crystal, space group, functional, result
AlCu₂Rh, "F4̄3m, No. 216", r²SCAN, mass density 8.479 g cm⁻³; mean nearest-neighbour (NN) spacing 2.538 Å; a-axis length 5.861 Å; average distance from the Rh site to its 8 nearest neighbors 2.538 Å
AgIn₃La, "I4mm, No. 107", r²SCAN, mass density 7.668 g cm⁻³; mean nearest-neighbour (NN) spacing 2.859 Å; a-axis length 4.587 Å; cell parameter along the c axis 12.17 Å; average distance from the Ag site to its 5 nearest neighbors 2.749 Å
Ag₃Al₆Cu, "P3̄m1, No. 164", r²SCAN, mass density 5.788 g cm⁻³; mean nearest-neighbour (NN) spacing 2.704 Å; a-axis length 2.907 Å; cell parameter along the c axis 21.52 Å; average distance from the Cu site to its 12 nearest neighbors 2.734 Å
Fe₂MgY₃, "P4/mmm, No. 123", PBEsol, mass density 5.213 g cm⁻³; mean nearest-neighbour (NN) spacing 2.955 Å; a-axis length 3.382 Å; cell parameter along the c axis 11.22 Å; average distance from the Mg site to its 14 nearest neighbors 3.451 Å
Ba₂O₃Zn, "Pnma, No. 62", HSE06, mass density 6.262 g cm⁻³; mean nearest-neighbour (NN) spacing 2.218 Å; a-axis length 7.630 Å; unit-cell parameter b 3.678 Å; cell parameter along the c axis 14.67 Å; first-shell ⟨d⟩ at the Ba site 2.773 Å
ordered WIn₀.₅Ga₀.₅O₄, "Imm2, No. 44", r²SCAN, mass density 8.313 g cm⁻³; mean nearest-neighbour (NN) spacing 1.960 Å; a-axis length 6.591 Å; unit-cell parameter b 6.593 Å; cell parameter along the c axis 6.253 Å; average distance from the W site to its 6 nearest neighbors 1.970 Å
ordered Cs₀.₅Na₀.₅MgSb₀.₇₅As₀.₂₅, "I4mm, No. 107", r²SCAN, mass density 3.527 g cm⁻³; mean nearest-neighbour (NN) spacing 3.065 Å; a-axis length 6.629 Å; cell parameter along the c axis 18.20 Å; average distance between Sb and its 4 nearest neighbours 2.896 Å; average distance between As and its 4 nearest neighbours 2.754 Å
RbTaOIBr3, P1, r2SCAN+D3(BJ), mass density 5.107 g cm⁻³; mean nearest-neighbour (NN) spacing 2.493 Å; a-axis length 3.939 Å; unit-cell parameter b 7.220 Å; cell parameter along the c axis 8.017 Å; mean nearest-neighbour (NN) separation for bromine 2.558 Å
AuIrPtTi, "Pmmm, No. 47", r²SCAN, mass density 17.17 g cm⁻³; mean nearest-neighbour (NN) spacing 2.741 Å; a-axis length 3.808 Å; unit-cell parameter b 3.944 Å; cell parameter along the c axis 4.069 Å; average distance from the Au site to its 12 nearest neighbors 2.787 Å
Rb4AuHCl2, P2/m, HSE06, mass density 3.392 g cm⁻³; mean nearest-neighbour (NN) spacing 3.306 Å; a-axis length 8.195 Å; unit-cell parameter b 4.708 Å; cell parameter along the c axis 8.207 Å; β (conventional cell) 109.2 °
Al₄As₃B₂P₃, "P3m1, No. 156", r²SCAN, mass density 3.304 g cm⁻³; mean nearest-neighbour (NN) spacing 2.242 Å; a-axis length 3.716 Å; cell parameter along the c axis 18.80 Å; average distance from the B site to its 4 nearest neighbors 2.197 Å
ordered Cs₁.₅K₀.₅Mo₀.₅W₀.₅O₄, "P3m1, No. 156", HSE06, mass density 4.425 g cm⁻³; mean nearest-neighbour (NN) spacing 2.101 Å; a-axis length 6.589 Å; cell parameter along the c axis 8.439 Å; average distance from the K site to its 6 nearest neighbors 2.761 Å